Computed values

- the product complex of the gas-phase ligand exchange GaH2(C2H5) + AlH3 → GaH3 + AlH2(C2H5), singlet: PW6B95-D3(BJ)//ωB97X-D3(BJ) (remark: not checked against measurements) enthalpy at 298 K with respect to the infinitely separated reactants -141.0 kJ mol⁻¹
- reactant complex of the gas-phase oxidative addition RhCp + PH3 → RhH(PH2)Cp, triplet state: ωB97M-V//ωB97X-D3(BJ) (remark: not checked against measurements) enthalpy at 298 K with respect to the infinitely separated reactants -139.4 kJ mol⁻¹
- the reactant complex of the gas-phase protolysis ScCl3 + CH3SH → Sc(CH3S)Cl2 + HCl, singlet: PBE0-D3(BJ)//ωB97X-D3(BJ) (remark: not checked against measurements) enthalpy at 298 K with respect to the infinitely separated reactants -113.3 kJ mol⁻¹
- post-reaction complex of the ligand exchange Pt(CH2CHCH2)2 + Si2H6 → PtH(CH2CHCH2) + CH2CHCH2SiH2SiH3 in the gas phase, multiplicity = 1: r2SCAN-D4//ωB97X-D3(BJ) (remark: not checked against measurements) enthalpy at 298 K with respect to the infinitely separated reactants -94.7 kJ mol⁻¹